Simulation summary

BeZnTe2 (P3m1)
functional: HSE12s
calculated E_gap: 2.5 eV

MoRh (P4/mmm), (110) surface, film 9.6 angstroms in thickness
functional: DFT-PBEsol
γ_surf: 3.3 J m-2

SnGe2Si5 (Amm2)
functional: DFT-PBEsol
calculated energy separation between the highest filled and lowest empty states: 0.000 eV

Ta2Ni3 (P4/nmm), (100) surface, 9.4 Å film
functional: TM
remark: doubtful: it includes the strain energy of another functional's geometry
γ_surf: 3.4 J m-2

MgVRu2 (P4/mmm)
functional: PET-MAD-S 1.6 (machine-learned potential)
elastic stiffness constant C44: 46.86 GPa
Poisson's ratio from the Hill-averaged bulk and shear moduli: 0.311
longitudinal wave speed cL in a polycrystal: 5.726 km s⁻¹
shear sound speed (polycrystalline): 3.001 km s⁻¹
Debye temperature from elastic constants: 413.9 K

ZrSnS4 (P2_1/m)
functional: r²SCAN+D3(BJ)
cell volume per atom: 23 Å3/atom

LaRhP (P6_3/mmc), (11-20) surface, film 8.2 angstroms in thickness
functional: DFT-HSE06
remark: doubtful: it includes the strain energy of another functional's geometry
γ_surf: 1.4 J m-2

TaNb2AsP2 (Imm2), neutral tantalum vacancy (V_Ta) (next to 6 P), 48-atom supercell
functional: DFT-r2SCAN
mean outward NN displacement Δr around the defect: -0.013 Å
largest host-atom relaxation distance: 0.071 Å

NaLiTiTeO6 (R3)
functional: PBEsol+DMFT
largest long-lived d-shell local moment in the paramagnetic state: 0.000 Bohr magnetons
largest instantaneous d-shell magnetic moment: 1.156 Bohr magnetons

Sc3Ru2Co, (110) film, about 9 Å thick ({110} on the underlying cubic axes), with Ni for the outermost Co
functional: DFT-r2SCAN
density of electronic states g(E) within roughly 0.2 eV on either side of the Fermi level: 0.825 states/eV per atom

LaY4Al5 (P4/mmm), (110) surface, film 10.2 angstroms in thickness
functional: PET-OMat-S (machine-learned potential)
γ_surf: 1.0 J m-2

GdCu2O4 (I4_1/a), neutral gadolinium antisite on the copper site (Gd_Cu), 28-atom supercell
functional: HISS
total magnetization of the cell: 39 Bohr magnetons
largest atomic spin magnetic moment: 6.941 Bohr magnetons

vacancy-ordered double perovskite Cs2TeBr6, (111) surface, film 12.6 angstroms in thickness
functional: DFT-r2SCAN
γ_surf: 0.1 J m-2

Hf4TiSSe9 (Cm), atomically thin sheet, 2-layer
functional: rVV10
remark: doubtful: differences from other cells or methods may come from unequal k-meshes, smearings or other settings
cleavage energy: 0.4 J m-2

Pb3TiO5 (P2_1)
functional: rMS-RPBEl
remark: doubtful: it includes the strain energy of another functional's geometry
ΔHf: -1.6 eV atom⁻¹

Sn4GeSe5 (I4), (110) surface, film 13.1 angstroms in thickness
functional: DFT (LDA)
calculated E_gap: 0.5 eV

scheelite HoVO4, (001) surface, film 11.1 angstroms in thickness
functional: DFT-HSE06
magnetization M: 0.7 μB/atom

Ca2SbAt (R-3m)
functional: DFT-HSE06
calculated largest gap near EF: 1.738 eV
calculated energy separation between the highest filled and lowest empty states: 1.738 eV

ScRh4Ga3 (R-3m), (10-10) surface, film 5.0 angstroms in thickness
functional: DFT-HSE06
calculated E_gap: 0.0 eV

InGa2B2Sb5 (R3m)
functional: DFT-r2SCAN
a-axis lattice constant: 4.138 Å
c lattice constant: 51.83 Å
density: 5.736 g/cm3
nearest-neighbor distance averaged over all atoms: 2.456 Å
shortest interatomic distance: 2.277 Å

Hf2Ti2S5Se3 (Pm), neutral S vacancy (site 2 of 5), 24-atom cell
functional: HSE06+D3(BJ)
calculated largest gap near EF: 0.398 eV

Sc3Rh2Al (P4/mmm)
functional: HISS
density of electronic states g(E) within roughly 0.4 eV on either side of the Fermi level: 0.292 states/eV per atom

SrCuInSe3 (P21/m), (010) surface, 6.1 Å film
functional: DFT-PBEsol
γ_surf: 0.6 J m-2

CeRu4Sn6 (I-42m), (100) surface, 10.3 Å film
functional: DFT-PBEsol
γ_surf: 1.9 J m-2